First-principles data

clean TiN(100), surface Ti atom (bonded to H and 5 N; 0.1 Å below the adsorbate-free surface's top heavy atom; one of 2 alike) beside intact adsorbed SiH4, coverage 0.86 per nm² / PBEsol ΔSCF on r2SCAN+rVV10 geometries (remark: its lab check passed, but had no case like this; its calibration, in a metal, may not carry over) / titanium 2p3/2 electron binding energy below the Fermi level after calibration against a single experimental peak 454.81 eV
clean C54 TiSi2(001) surface, surface Ti atom (bonded to H and 7 Si, and to C and Al of the adsorbate; 0.1 Å above the adsorbate-free surface's top heavy atom) beside intact adsorbed AlMe3, coverage 0.64 per nm² / RPBE ΔSCF on r2SCAN+rVV10 geometries (remark: its lab check passed, but had no case like this; the thin slab distorts; the surface is metastable, as it has a lower form; its calibration, in a metal, may not carry over; a bond of the surface opens) / titanium 2p3/2 electron binding energy below the Fermi level after calibration against a single experimental peak 453.90 eV